[GGA-PBE] Nb3Co8 (C2/m): net spin moment = 0.53 μB/atom
[GGA-PBEsol] Co3Ga(0001) slab (P63/mmc, hexagonal), 8.1 Å thick layer: net spin moment = 1.06 μB/atom
[TPSS] CaMgTi4O8 (Amm2, orthorhombic): net spin moment = 0.04 μB/atom
[revPBE] tetrataenite (NiFe), (101) facet, 8.2 Å thick layer: net spin moment = 1.71 μB/atom
[LDA] L21 VCo2Sn: net spin moment = 0.65 μB/atom [experiment: saturation moment per atom = 0.302 μB (L2_1 Heusler)]
[vdW-DF-cx] CoCuAl2(110) slab (P4/mmm, tetragonal), 12.2 Å thick layer: net spin moment = 0.09 μB/atom
[r²SCAN] diiridium phosphide, film, in (111) orientation,, thickness of about 10 Å, with substitution of the outermost Ir by Co: net spin moment = 0.36 μB/atom
[GGA-PBE] Ti3Co3Si2Ge (P-6, hexagonal): net spin moment = 0.05 μB/atom
[GGA-PBEsol] TiBiRu2O6 (R3, rhombohedral): net spin moment = 0.10 μB/atom
[GGA-PBE] CoPtNi(010) slab (Imm2, orthorhombic), 8.9 Å thick layer: net spin moment = 0.97 μB/atom
[GGA-PBEsol] CoPd (C2/m), (001) surface, 4.4 Å film: net spin moment = 1.20 μB/atom
[GGA-PBE] CrFe4 (C2/m), (100) surface, 5.7 Å film (remark: doubtful): net spin moment = 1.84 μB/atom
[GGA-PBEsol] metallic silver, film, in (001) orientation,, thickness of about 8 Å, with substitution of the outermost Ag by Co: net spin moment = 0.95 μB/atom
[GGA-PBEsol] CoNiB (Ima2), (010) surface, 7.4 Å film: net spin moment = 0.24 μB/atom
[LDA] Fe2PtPd(110) slab (Pmmm, orthorhombic), 4.3 Å thick layer: net spin moment = 1.66 μB/atom
[GGA-PBE] CoFe, (11-20) film, about 9 Å thick, with Mo for the outermost Fe (remark: doubtful): net spin moment = 1.12 μB/atom